Task: estimate the RPBE result for a 2D slab of MoSnS4 (under an in-plane biaxial strain of +2%).
Answer: work function 5.96 eV

Task: estimate the HSEsol result for a sheet of AgGaSSe (on the lattice of InGaSSe) (remark: doubtful: this k-mesh is coarse for a metal).
Answer: work function 5.00 eV

Task: estimate the PBE+rVV10L result for a 2D slab of Ni2CuI6.
Answer: work function 5.42 eV

Task: estimate the PBEsol result for a 2D slab of titanium trifluoride (under an in-plane biaxial strain of +2%).
Answer: work function 4.60 eV

Q: What does BLYP give for a 2D slab of TiSSe (under an in-plane biaxial strain of -1.2%) (remark: doubtful)?
A: The work function is 5.07 eV.

Q: What does PBE give for a 2D slab of TiWSe3Te (remark: doubtful)?
A: The work function is 5.45 eV.

Task: estimate the PBEsol result for a 2D slab of ReMoS4.
Answer: work function 4.52 eV

Q: What does LDA give for a 2D slab of tungsten disulfide (uniaxial strain εxx = +6%, x ∥ shortest lattice vector)?
A: The work function is 6.00 eV.

Task: estimate the WC result for a 2D slab of SnTiSe4.
Answer: work function 5.92 eV

Task: estimate the PBE result for a 2D slab of carbon (under an in-plane biaxial strain of +4.8%).
Answer: work function 4.63 eV

Q: What does PBE give for a 2D slab of niobium diselenide (under an in-plane biaxial strain of -0.75%)?
A: The work function is 5.51 eV.

Q: What does LDA give for a sheet of Ti4SeS7 (-0.75% uniaxial strain along a shortest lattice vector)?
A: The work function is 5.77 eV.

Q: What does PW91 give for a 2D slab of MoHfTe4 (under an in-plane biaxial strain of +1.6%) (remark: doubtful: the cells may differ in a second way, such as a distortion that only some of them made, so their differences needn't come from the stated change)?
A: The work function is 5.23 eV.

Task: estimate the r2SCAN result for a 2D slab of Hf4SeS3Te4.
Answer: work function 4.66 eV

Task: estimate the PBE result for a 2D slab of WNbTe4 (uniaxial strain of +0.75% in the sheet plane, transverse to the shortest primitive vector).
Answer: work function 4.91 eV

Task: estimate the PBE result for a 2D slab of WTaS4 (under an in-plane biaxial strain of +4.5%).
Answer: work function 5.95 eV